Simulation summary

DFT (r2SCAN) predicts that Mg2Cd4SeTe5 (Cm) (remark: doubtful: it includes the strain energy of another functional's geometry) has an enthalpy of mixing ΔH_mix from the Cm end members Cd6SeTe5 and Mg6SeTe5 of 3.858 meV per atom.